Calculated properties

amorphous InGaZnO4 of low density (4.75 g/cm³), Zn atom (bonded to 5 O; 2.75 Å from the defect) at interstitial H (charge +1; as a hydroxyl; nearest metals In at 2.6 Å, In at 2.6 Å, Zn at 2.8 Å, In at 2.8 Å and Zn at 3.0 Å)
functional: DFT-r2SCAN
remark: not checked against measurements; a learned potential made the glass; without the cell's charged background, about 0.2 eV higher per unit of positive charge; with the core hole its sign may differ
initial-state Zn 1s core-level shift (CLS) from the mean Zn binding energy in the defect-free film: -0.15 eV
initial-state chemical shift of the Zn 1s XPS binding energy from the same atom's defect-free value: 0.21 eV